First-principles data

crystal	space group	system	functional	remark	result
the gas-phase protolysis Si(NH2)3(OCH3) + NH3 → Si(NH2)4 + CH3OH	-	-	r2SCAN-D4//ωB97X-D3(BJ)	-	reaction enthalpy at 298 K 49.3 kJ/mol
ZrF3* → ZrF2* + F* on D0₂₃-ZrAl3(110), Al-terminated	-	-	r2SCAN+rVV10//rev-vdW-DF2	this method puts whole depositions too far uphill	reaction energy (each species adsorbed separately) 0.00 eV
pristine GaN(10-10)	-	Si atom (bonded to 3 C and Cl) of intact adsorbed SiMe3Cl, surface coverage 1.01 nm⁻²	HSE06 ΔSCF on r2SCAN+rVV10 geometries	its lab check passed, but had no case like this; at best metastable, as a reacted form is lower	core-level Si 2p3/2 binding energy (from the vacuum level of the adsorbate-free surface, calibrated to one measured line) 106.85 eV
diffusion of the pair of substitutional Co and a vacancy on Ni sites along the Σ5 (310)[001] symmetric tilt grain boundary in CsCl-type NiAl	-	-	PBEsol	not checked against measurements; a lower path may exist	migration barrier (along [001]) 1.69 eV; migration barrier (along [1-30]) 3.05 eV; migration barrier in the easiest direction minus the bulk's -1.43 eV; migration barrier in the easiest direction minus the bulk's, plus the segregation energy -1.40 eV
tetragonal STO	I4/mcm	substitutional Tc impurity at the Ti site, charge 0, spin 3/2, about C1 symmetry, nucleus: Ti with 6 O at 1.88 to 2.05 Å, 3.9 Å from the atom with the most spin, mean of 3 alike	PBEsol on HSE06 geometries	some of the distortion may be the host's own	net spin on the atom (in its Voronoi cell) 0.045 electrons
amorphous gallium zinc oxide with an atomic Ga:Zn ratio of 2:1	-	O atom (neighbours Ga at 1.80 Å (which has 4 O), Ga at 1.81 Å (4 O), Zn at 1.94 Å (4 O); 2.79 Å from the defect) at an O vacancy (charge +2; the missing O was bonded to 2 Ga and 1 Zn; nearest metals Zn at 2.2 Å, Ga at 2.7 Å, Ga at 3.3 Å, Ga at 3.5 Å and Zn at 3.5 Å)	r2SCAN ΔSCF	not checked against measurements; a learned potential made the glass; without the cell's charged background, about 0.2 eV higher per unit of positive charge	core-level O 1s binding-energy shift (relative to its element's mean in the defect-free film) 0.39 eV
hexafluoroacetylacetone (enol) adsorbed on bare MgO(100)	-	coverage 0.71 per nm², intact	r2SCAN+rVV10	at best metastable, as a reacted form is lower in r2SCAN+rVV10; a bond of the surface opens	net Bader charge on the adsorbate -0.51 e; vacuum level shift on adsorption 0.98 eV
F-terminated m-ZrO2(-111) (18.0 F nm⁻²)	-	ligand transfer F* + Ga(CH3)3 → CH3* + GaF(CH3)2, which hands CH3 to a top Zr atom (originally bonded to 5 F and 3 O), lateral cell area of 1.33 nm²	rev-vdW-DF2//r2SCAN+rVV10	r2SCAN+rVV10 missed its lab check on barriers; a lower path may exist; the starting site has a lower form; the surface is metastable, as it has a lower form	activation barrier (from the adsorbed state) 0.61 eV; transition-state energy (relative to the separated reactants) 0.20 eV; reverse barrier (from the adsorbed products) 0.51 eV